Relaxed structures from a DFT study of interstitial Zr at the perfect 60° dislocation in Si (Fd-3m)

They can include metastable forms and reference structures, such as a clean host or a free molecule. Learned potentials proposed many of the starting structures, and made any amorphous part.

The defect in the dipole's cell (Si576Zr), relaxed in r2SCAN:
577
Lattice="18.2425 -18.9558 -1.0481 21.6862 18.9558 0.6063 0 0 15.3992" pbc="T T T"
Si 23.802 -0.402 -0.194
Si 25.953 0.433 -0.214
Si 22.035 -3.569 -0.061
Si 17.608 -2.759 -0.067
Si 24.221 -2.748 -0.062
Si 19.841 -16.198 0.007
Si 22.119 -15.403 0.02
Si 20.027 -6.724 0.045
Si 22.233 -5.931 0.038
Si 15.462 -3.596 0.004
Si 15.529 -15.397 0.071
Si 15.655 -13.056 0.137
Si 22.273 -13.038 0.069
Si 24.541 -12.279 0.109
Si 17.856 -12.236 0.088
Si 17.886 -9.882 0.105
Si 24.574 -9.891 0.105
Si 20.093 -9.084 0.078
Si 13.49 -6.834 0.144
Si 26.802 -6.678 0.116
Si 15.63 -5.949 0.085
Si 11.293 -3.181 0.141
Si 13.534 -9.152 0.174
Si 26.822 -9.093 0.166
Si 29.026 -5.768 0.19
Si 28.881 -3.358 0.165
Si 11.335 -9.885 0.343
Si 10.891 -0.932 0.33
Si 31.834 -2.577 0.352
Si 32.393 -0.262 0.442
Si 9.122 -6.144 0.482
Si 38.833 -0.419 0.505
Si 34.616 0.481 0.539
Si 6.909 -6.789 0.604
Si 9.14 -3.858 0.588
Si 35.005 2.794 0.738
Si 4.994 -2.748 0.755
Si 30.807 3.823 0.884
Si 33.025 6.764 0.88
Si 5.441 -0.412 0.968
Si 7.713 0.311 1.036
Si 1.173 0.417 0.969
Si 30.81 6.113 1.002
Si 29.069 0.828 1.085
Si 8.404 2.62 1.132
Si 28.595 9.86 1.141
Si 28.671 3.091 1.35
Si 10.841 3.293 1.34
Si 10.839 5.747 1.294
Si 26.442 6.799 1.334
Si 13.078 9.067 1.311
Si 26.399 9.121 1.306
Si 24.302 13.062 1.349
Si 17.672 5.916 1.431
Si 24.295 5.929 1.393
Si 13.089 6.641 1.356
Si 19.885 6.711 1.43
Si 19.833 9.074 1.401
Si 15.335 9.87 1.375
Si 22.046 9.875 1.376
Si 22.095 12.235 1.396
Si 15.386 12.267 1.379
Si 17.666 13.027 1.415
Si 24.464 15.415 1.419
Si 15.618 2.73 1.492
Si 22.304 2.748 1.539
Si 17.826 3.551 1.512
Si 24.458 3.576 1.473
Si 17.881 15.394 1.455
Si 20.156 16.194 1.468
Si 13.969 -0.455 1.673
Si 20.524 -0.411 1.719
Si 27.155 -0.34 1.745
Si 16.106 0.392 1.659
Si 22.702 0.406 1.727
Si 18.787 -15.39 1.947
Si 18.73 -3.566 1.876
Si 25.315 -3.539 1.925
Si 14.364 -2.806 1.925
Si 20.908 -2.76 1.861
Si 27.494 -2.729 1.944
Si 16.561 -16.22 1.971
Si 18.938 -13.031 2.002
Si 21.171 -12.239 1.996
Si 21.205 -9.874 2.004
Si 16.791 -9.093 2.037
Si 23.438 -9.094 2.019
Si 16.725 -6.741 2.011
Si 23.378 -6.718 1.979
Si 18.908 -5.926 1.964
Si 25.603 -5.911 2.013
Si 12.356 -3.909 2.045
Si 14.584 -12.254 2.071
Si 14.607 -9.919 2.097
Si 27.963 -9.923 2.107
Si 30.209 -6.607 2.12
Si 12.428 -6.192 2.122
Si 32.511 -5.856 2.246
Zr 30.278 -1.749 2.214
Si 10.232 -9.167 2.306
Si 32.849 -3.484 2.304
Si 31.272 0.765 2.278
Si 10.223 -6.866 2.366
Si 35.117 -2.733 2.361
Si 35.6 -0.401 2.439
Si 8.123 -2.952 2.547
Si 37.842 0.398 2.456
Si 5.862 -5.967 2.552
Si 5.938 -3.64 2.648
Si 33.985 3.63 2.685
Si 10.845 -0.899 2.775
Si 31.761 2.996 2.79
Si 34.061 5.958 2.781
Si 2.204 -0.397 2.9
Si 4.488 0.405 2.938
Si 8.568 -0.67 2.957
Si 4.962 2.742 2.994
Si 29.718 6.816 2.977
Si 29.695 9.121 3.036
Si 7.304 3.465 3.059
Si 7.419 5.855 3.091
Si 27.558 6.018 3.234
Si 9.706 6.601 3.194
Si 11.953 9.914 3.213
Si 25.309 9.924 3.225
Si 12.147 2.628 3.32
Si 14.281 5.883 3.303
Si 16.516 6.697 3.343
Si 23.19 6.722 3.317
Si 16.476 9.077 3.308
Si 23.135 9.077 3.294
Si 18.717 9.863 3.325
Si 18.773 12.232 3.337
Si 25.344 12.252 3.259
Si 21.015 13.03 3.332
Si 25.559 2.78 3.411
Si 14.392 3.5 3.381
Si 21.171 3.559 3.445
Si 27.657 3.685 3.367
Si 21.004 5.917 3.361
Si 21.206 15.391 3.392
Si 23.445 16.22 3.374
Si 12.685 0.309 3.501
Si 18.987 2.751 3.458
Si 17.212 -0.419 3.627
Si 19.375 0.404 3.618
Si 23.906 -0.394 3.675
Si 26.087 0.469 3.678
Si 22.043 -3.559 3.824
Si 17.616 -2.763 3.793
Si 19.84 -16.194 3.864
Si 15.521 -15.396 3.903
Si 22.115 -15.396 3.873
Si 22.27 -13.034 3.92
Si 17.856 -12.237 3.937
Si 20.095 -9.082 3.93
Si 20.031 -6.719 3.896
Si 15.63 -5.953 3.941
Si 22.239 -5.924 3.896
Si 15.473 -3.599 3.851
Si 28.829 -3.406 3.854
Si 11.215 -3 3.854
Si 24.239 -2.745 3.863
Si 15.652 -13.052 3.976
Si 24.537 -12.278 3.957
Si 17.887 -9.881 3.956
Si 24.57 -9.892 3.953
Si 26.817 -9.101 4.009
Si 13.505 -6.871 4.05
Si 26.787 -6.691 3.96
Si 29.012 -5.805 3.996
Si 13.54 -9.18 4.056
Si 11.335 -9.901 4.201
Si 31.83 -2.522 4.229
Si 9.131 -6.1 4.319
Si 32.28 -0.232 4.272
Si 34.549 0.488 4.323
Si 6.919 -6.763 4.445
Si 9.132 -3.8 4.411
Si 38.842 -0.423 4.378
Si 5.02 -2.75 4.621
Si 34.991 2.792 4.577
Si 33.019 6.748 4.744
Si 1.159 0.423 4.824
Si 30.802 3.795 4.806
Si 5.544 -0.424 4.859
Si 30.804 6.092 4.872
Si 7.885 0.29 4.975
Si 8.437 2.627 4.993
Si 28.598 9.883 4.984
Si 10.845 5.752 5.147
Si 26.431 6.836 5.125
Si 26.396 9.15 5.124
Si 10.856 3.302 5.199
Si 24.298 5.933 5.236
Si 13.093 6.645 5.207
Si 13.079 9.071 5.158
Si 15.336 9.869 5.223
Si 22.047 9.875 5.227
Si 22.098 12.236 5.248
Si 15.387 12.263 5.22
Si 24.309 13.058 5.21
Si 15.607 2.73 5.34
Si 28.723 2.961 5.328
Si 24.449 3.577 5.325
Si 17.669 5.913 5.282
Si 19.884 6.708 5.283
Si 19.833 9.073 5.252
Si 17.667 13.024 5.265
Si 17.888 15.387 5.339
Si 24.481 15.414 5.283
Si 20.157 16.193 5.338
Si 22.297 2.753 5.382
Si 17.822 3.545 5.363
Si 13.836 -0.499 5.495
Si 16.002 0.382 5.495
Si 22.705 0.411 5.546
Si 20.539 -0.411 5.553
Si 18.727 -3.57 5.738
Si 20.901 -2.76 5.727
Si 27.252 -0.334 5.661
Si 16.532 -16.222 5.818
Si 18.77 -15.395 5.799
Si 21.169 -12.239 5.849
Si 23.396 -6.708 5.833
Si 18.914 -5.928 5.818
Si 12.283 -3.738 5.807
Si 25.498 -3.517 5.796
Si 14.366 -2.807 5.762
Si 27.74 -2.661 5.814
Si 18.932 -13.035 5.855
Si 14.601 -12.269 5.928
Si 21.209 -9.872 5.857
Si 16.796 -9.091 5.889
Si 23.445 -9.088 5.871
Si 16.734 -6.738 5.863
Si 12.38 -6.063 5.938
Si 25.628 -5.898 5.869
Si 14.626 -9.945 5.958
Si 27.963 -9.916 5.954
Si 30.197 -6.6 5.961
Si 10.236 -9.145 6.148
Si 32.498 -5.87 6.08
Si 10.215 -6.842 6.206
Si 32.703 -3.485 6.179
Si 35.029 -2.748 6.207
Si 31.416 0.659 6.246
Si 35.504 -0.409 6.264
Si 37.784 0.398 6.295
Si 5.88 -5.964 6.407
Si 8.185 -2.952 6.42
Si 29.122 0.852 6.379
Si 5.984 -3.633 6.512
Si 34.022 3.635 6.546
Si 34.081 5.958 6.638
Si 2.189 -0.396 6.734
Si 4.453 0.417 6.75
Si 31.837 2.94 6.652
Si 4.963 2.748 6.838
Si 29.707 6.849 6.823
Si 8.77 -0.728 6.914
Si 7.306 3.481 6.901
Si 7.418 5.866 6.937
Si 29.697 9.148 6.88
Si 9.706 6.608 7.043
Si 27.576 3.876 7.132
Si 27.505 6.159 7.057
Si 23.141 9.078 7.144
Si 11.949 9.919 7.059
Si 25.328 9.898 7.083
Si 25.362 12.238 7.114
Si 12.149 2.597 7.179
Si 14.388 3.491 7.235
Si 14.278 5.877 7.154
Si 21.012 5.916 7.212
Si 16.512 6.694 7.193
Si 23.2 6.724 7.166
Si 16.474 9.074 7.156
Si 18.715 9.86 7.176
Si 18.769 12.227 7.187
Si 21.011 13.025 7.183
Si 21.207 15.384 7.249
Si 23.438 16.221 7.221
Si 18.991 2.752 7.308
Si 25.56 2.784 7.252
Si 21.177 3.556 7.298
Si 17.21 -0.414 7.442
Si 12.747 0.283 7.424
Si 19.386 0.405 7.449
Si 23.819 -0.404 7.509
Si 25.964 0.434 7.492
Si 17.6 -2.757 7.639
Si 19.838 -16.198 7.712
Si 22.119 -15.4 7.723
Si 20.034 -6.722 7.749
Si 22.243 -5.926 7.745
Si 15.456 -3.594 7.707
Si 22.077 -3.561 7.663
Si 24.283 -2.744 7.681
Si 15.5 -15.425 7.77
Si 15.643 -13.076 7.838
Si 22.277 -13.032 7.771
Si 24.549 -12.269 7.81
Si 17.847 -12.246 7.79
Si 17.885 -9.888 7.807
Si 24.588 -9.874 7.805
Si 20.094 -9.084 7.781
Si 13.491 -6.831 7.845
Si 26.829 -6.647 7.814
Si 15.629 -5.946 7.786
Si 29.083 -3.307 7.808
Si 11.292 -3.18 7.839
Si 13.536 -9.148 7.876
Si 26.842 -9.073 7.862
Si 29.082 -5.755 7.875
Si 11.337 -9.878 8.044
Si 10.891 -0.932 8.029
Si 31.534 -2.624 8.057
Si 9.122 -6.143 8.181
Si 38.821 -0.42 8.219
Si 32.254 -0.322 8.167
Si 34.527 0.407 8.224
Si 6.909 -6.787 8.305
Si 9.139 -3.857 8.286
Si 34.969 2.74 8.437
Si 4.999 -2.749 8.456
Si 30.805 3.843 8.602
Si 33.028 6.773 8.584
Si 5.444 -0.413 8.67
Si 7.715 0.311 8.737
Si 1.167 0.414 8.676
Si 30.814 6.128 8.705
Si 29.063 0.895 8.835
Si 8.405 2.621 8.832
Si 28.594 9.863 8.843
Si 28.653 3.144 9.028
Si 10.843 3.295 9.04
Si 10.839 5.749 8.993
Si 26.44 6.806 9.035
Si 13.078 9.073 9.006
Si 26.397 9.125 9.007
Si 24.304 13.058 9.05
Si 17.673 5.918 9.13
Si 24.296 5.929 9.093
Si 13.09 6.645 9.055
Si 19.886 6.712 9.129
Si 19.833 9.075 9.101
Si 15.337 9.87 9.07
Si 22.047 9.873 9.076
Si 22.096 12.233 9.097
Si 15.382 12.266 9.067
Si 17.662 13.027 9.112
Si 24.471 15.411 9.122
Si 15.617 2.732 9.192
Si 22.305 2.747 9.238
Si 17.825 3.553 9.211
Si 24.458 3.576 9.171
Si 17.859 15.396 9.179
Si 20.142 16.193 9.183
Si 13.967 -0.452 9.372
Si 20.529 -0.41 9.419
Si 27.188 -0.299 9.44
Si 16.105 0.395 9.358
Si 22.708 0.405 9.424
Si 18.771 -15.395 9.647
Si 18.731 -3.567 9.574
Si 25.525 -3.499 9.631
Si 14.358 -2.804 9.625
Si 20.911 -2.76 9.56
Si 16.538 -16.232 9.672
Si 18.934 -13.035 9.703
Si 21.171 -12.235 9.696
Si 21.215 -9.868 9.704
Si 16.789 -9.095 9.736
Si 23.451 -9.079 9.719
Si 16.725 -6.743 9.71
Si 23.407 -6.699 9.68
Si 18.907 -5.927 9.664
Si 25.641 -5.883 9.716
Si 12.351 -3.908 9.745
Si 27.773 -2.614 9.682
Si 14.579 -12.259 9.77
Si 14.607 -9.923 9.796
Si 27.968 -9.917 9.807
Si 30.217 -6.613 9.83
Si 12.427 -6.19 9.822
Si 32.509 -5.876 9.944
Si 10.232 -9.163 10.007
Si 32.639 -3.49 9.99
Si 31.181 0.709 9.976
Si 10.222 -6.863 10.067
Si 34.996 -2.754 10.054
Si 35.524 -0.426 10.142
Si 8.126 -2.953 10.247
Si 37.791 0.387 10.158
Si 5.863 -5.969 10.253
Si 5.943 -3.642 10.349
Si 33.968 3.616 10.375
Si 10.846 -0.899 10.474
Si 31.765 2.934 10.465
Si 34.06 5.946 10.477
Si 2.206 -0.399 10.601
Si 4.49 0.406 10.638
Si 8.57 -0.671 10.657
Si 4.963 2.743 10.695
Si 29.718 6.823 10.68
Si 29.695 9.126 10.738
Si 7.306 3.467 10.759
Si 7.421 5.858 10.791
Si 27.555 6.032 10.939
Si 9.707 6.604 10.895
Si 11.955 9.909 10.916
Si 25.311 9.92 10.93
Si 12.148 2.629 11.02
Si 14.281 5.886 11.002
Si 16.516 6.698 11.042
Si 23.191 6.721 11.017
Si 16.475 9.079 11.007
Si 23.136 9.076 10.994
Si 18.716 9.863 11.025
Si 18.768 12.233 11.037
Si 25.345 12.249 10.961
Si 21.013 13.028 11.032
Si 25.562 2.789 11.112
Si 14.392 3.502 11.081
Si 21.171 3.559 11.143
Si 27.656 3.704 11.061
Si 21.004 5.917 11.061
Si 21.209 15.389 11.094
Si 23.45 16.218 11.074
Si 12.685 0.31 11.201
Si 18.987 2.752 11.158
Si 17.211 -0.418 11.324
Si 19.374 0.405 11.315
Si 23.914 -0.394 11.371
Si 26.086 0.479 11.368
Si 15.468 -3.6 11.547
Si 22.077 -3.556 11.498
Si 17.609 -2.763 11.486
Si 24.288 -2.744 11.517
Si 19.836 -16.194 11.56
Si 15.482 -15.427 11.604
Si 22.115 -15.392 11.57
Si 22.275 -13.027 11.618
Si 17.844 -12.249 11.635
Si 20.093 -9.084 11.627
Si 20.035 -6.72 11.592
Si 15.628 -5.954 11.639
Si 22.245 -5.923 11.589
Si 11.215 -2.999 11.556
Si 15.635 -13.074 11.673
Si 24.546 -12.265 11.656
Si 17.883 -9.889 11.653
Si 24.587 -9.873 11.653
Si 26.841 -9.073 11.712
Si 13.503 -6.872 11.748
Si 26.824 -6.649 11.665
Si 29.075 -5.759 11.728
Si 29.052 -3.311 11.69
Si 13.538 -9.182 11.753
Si 11.333 -9.905 11.898
Si 31.49 -2.632 11.894
Si 32.086 -0.306 11.908
Si 9.131 -6.099 12.019
Si 34.427 0.413 12.029
Si 6.919 -6.763 12.147
Si 9.132 -3.8 12.113
Si 38.826 -0.425 12.068
Si 5.025 -2.75 12.32
Si 34.941 2.738 12.264
Si 33.017 6.744 12.438
Si 1.151 0.421 12.518
Si 30.817 3.778 12.473
Si 5.548 -0.424 12.558
Si 30.805 6.077 12.565
Si 7.888 0.29 12.674
Si 8.439 2.627 12.692
Si 28.598 9.884 12.686
Si 10.846 5.753 12.848
Si 26.434 6.831 12.837
Si 26.397 9.147 12.832
Si 10.858 3.303 12.898
Si 24.297 5.935 12.938
Si 13.094 6.646 12.909
Si 13.079 9.072 12.865
Si 15.338 9.866 12.925
Si 22.047 9.873 12.926
Si 22.097 12.234 12.947
Si 15.384 12.259 12.926
Si 24.309 13.057 12.91
Si 15.606 2.73 13.039
Si 28.734 2.959 13.012
Si 24.45 3.581 13.025
Si 17.669 5.914 12.982
Si 19.883 6.708 12.982
Si 19.832 9.073 12.951
Si 17.662 13.023 12.967
Si 17.856 15.39 13.013
Si 24.487 15.412 12.981
Si 20.137 16.19 13.024
Si 22.298 2.754 13.08
Si 17.821 3.546 13.062
Si 13.836 -0.5 13.195
Si 20.536 -0.41 13.248
Si 16.001 0.381 13.193
Si 22.702 0.412 13.237
Si 18.727 -3.572 13.42
Si 20.901 -2.761 13.395
Si 27.237 -0.339 13.361
Si 16.529 -16.222 13.513
Si 18.767 -15.396 13.494
Si 21.168 -12.24 13.546
Si 23.395 -6.711 13.528
Si 18.913 -5.929 13.512
Si 12.284 -3.74 13.508
Si 25.483 -3.519 13.471
Si 14.366 -2.809 13.461
Si 18.931 -13.036 13.551
Si 14.598 -12.272 13.624
Si 21.208 -9.873 13.553
Si 16.794 -9.093 13.585
Si 23.444 -9.089 13.569
Si 16.732 -6.74 13.559
Si 12.379 -6.065 13.638
Si 25.625 -5.899 13.568
Si 27.715 -2.661 13.561
Si 14.624 -9.948 13.654
Si 27.963 -9.915 13.66
Si 30.199 -6.6 13.693
Si 10.235 -9.149 13.846
Si 32.5 -5.878 13.798
Si 32.69 -3.496 13.778
Si 10.214 -6.845 13.906
Si 35.023 -2.741 13.892
Si 31.41 0.639 13.929
Si 35.493 -0.402 13.954
Si 37.778 0.397 13.988
Si 5.879 -5.963 14.108
Si 8.185 -2.952 14.121
Si 29.118 0.837 14.051
Si 5.984 -3.632 14.213
Si 34.02 3.627 14.237
Si 31.836 2.924 14.33
Si 34.077 5.952 14.33
Si 2.189 -0.395 14.425
Si 4.453 0.417 14.444
Si 4.963 2.749 14.534
Si 29.709 6.838 14.517
Si 8.771 -0.728 14.615
Si 7.305 3.481 14.598
Si 7.418 5.867 14.636
Si 29.698 9.14 14.578
Si 9.706 6.609 14.743
Si 27.595 3.841 14.842
Si 27.514 6.134 14.765
Si 23.14 9.079 14.845
Si 11.949 9.918 14.77
Si 25.327 9.9 14.786
Si 25.361 12.239 14.815
Si 12.15 2.597 14.879
Si 14.389 3.489 14.935
Si 14.278 5.875 14.855
Si 21.011 5.915 14.911
Si 16.512 6.693 14.894
Si 23.198 6.725 14.868
Si 16.474 9.074 14.859
Si 18.714 9.859 14.875
Si 18.768 12.227 14.887
Si 21.01 13.025 14.88
Si 21.205 15.384 14.932
Si 23.437 16.222 14.91
Si 18.99 2.751 15.007
Si 25.559 2.783 14.954
Si 21.176 3.555 14.996
Si 17.209 -0.416 15.14
Si 12.748 0.282 15.124
Si 19.385 0.403 15.146
